First-principles data

Formula	Symmetry	Case	Method	Remark	Result
Ag4Al	C2/m	Au substituting for Ag, 1 in 24	DFT-PBEsol	-	density of states within about 0.4 eV of the Fermi level 0.281 states/eV per atom
SrIrZnGa	R3m	neutral vacant Ir site (VIr), calculated in a cell of 32 atoms	r2SCAN+rVV10	-	density of states within about 0.4 eV of the Fermi level 0.447 states/eV per atom
TaSn2PtSe8	Pm	-	r2SCAN+rVV10	-	density of states within about 0.4 eV of the Fermi level 0.218 states/eV per atom
YIrAl4Si2	P4/mmm	Fe substitutional on Al (FeAl), site fraction 1/16	hybrid DFT (HSE06)	-	density of states within about 0.4 eV of the Fermi level 0.218 states/eV per atom; spin polarisation near the Fermi level 1.46 %; net spin moment of the cell 2.729 μB; largest spin moment on one atom 2.936 μB
Nb6VPd	I4/mmm	W substitutional on vanadium (W_V), site fraction 1/4	mBEEF	-	density of states within about 0.4 eV of the Fermi level 0.976 states/eV per atom
WPt6In	P4/mmm	neutral vacant Pt site (VPt) (next to 4 In and 8 Pt), calculated in a cell of 32 atoms	hybrid DFT (HSE06)	-	density of states within about 0.4 eV of the Fermi level 0.479 states/eV per atom
SrInB2O6	R-3	Ge substituting for B, 1 in 8	v2-sregTM	-	density of states within about 0.4 eV of the Fermi level 0.439 states/eV per atom
Sr3Pd4Bi2Sb2	P-3m1	-	AM05	-	density of states within about 0.4 eV of the Fermi level 0.363 states/eV per atom
A15 Ti3Pt	-	-	MS1	-	density of states within about 0.4 eV of the Fermi level 1.190 states/eV per atom
NbCr4Ga	F-43m	Sn substitutional on Ga (SnGa), site fraction 1/4	optB88-vdW	-	density of states within about 0.4 eV of the Fermi level 0.650 states/eV per atom
TaNb14Sn	P4/mmm	neutral vacant Nb site (VNb) (site 2 of 5), calculated in a cell of 32 atoms	hybrid DFT (HSE06)	-	density of states within about 0.4 eV of the Fermi level 0.834 states/eV per atom
Mg2YCu9	R-3m	Au substitutional on Cu (AuCu) (site 1 of 3), 11.1% Au doping	DFT-PBEsol	-	density of states within about 0.4 eV of the Fermi level 0.439 states/eV per atom
GaAl3N2Sb2	Cmm2	-	DFT (r2SCAN)	-	density of states within about 0.4 eV of the Fermi level 0.203 states/eV per atom
CaPd2P2	P2/m	Zr substitutional on Ca (ZrCa), site fraction 1/6	hybrid DFT (HSE06)	-	density of states within about 0.4 eV of the Fermi level 0.299 states/eV per atom
Sr2Zn4GaSn3	P-4m2	neutral B interstitial (B_i), calculated in a cell of 30 atoms	DFT-PBEsol	-	density of states within about 0.4 eV of the Fermi level 0.272 states/eV per atom
NiAs-type AlP	P63/mmc	-	DFT (LDA)	doubtful	density of states within about 0.4 eV of the Fermi level 0.207 states/eV per atom
WCoNi2	I-4m2	neutral Ni-on-W antisite, 32-atom cell	AM05	-	density of states within about 0.4 eV of the Fermi level 1.050 states/eV per atom
GaAl3N2As2	Pm	neutral N vacancy (next to 4 Al), 32-atom cell	HISS+SOC	-	density of states within about 0.4 eV of the Fermi level 0.087 states/eV per atom
MgYRh	P31m	Zr substitutional on Y (ZrY), site fraction 1/9	optB86b-vdW	-	density of states within about 0.4 eV of the Fermi level 0.591 states/eV per atom
Nb4FeP	P4/mcc	neutral Nb-on-Fe antisite defect (NbFe), calculated in a cell of 24 atoms	LAK	-	density of states within about 0.4 eV of the Fermi level 0.889 states/eV per atom
Mn2Fe5Co	R3m	-	DFT (r2SCAN)	-	density of states within about 0.4 eV of the Fermi level 1.523 states/eV per atom
Ti2GaN MAX phase	-	C substitutional on N (CN), 12.5% C doping	hybrid DFT (HSE06)	-	density of states within about 0.4 eV of the Fermi level 0.308 states/eV per atom
SrAg9Zn3	C2/m	-	DFT (r2SCAN)	-	density of states within about 0.4 eV of the Fermi level 0.321 states/eV per atom
ZrTaSeTe3	P3m1	neutral Te vacancy (site 2 of 3), 24-atom cell	r2SCAN+D3(BJ)-ATM	-	density of states within about 0.4 eV of the Fermi level 0.565 states/eV per atom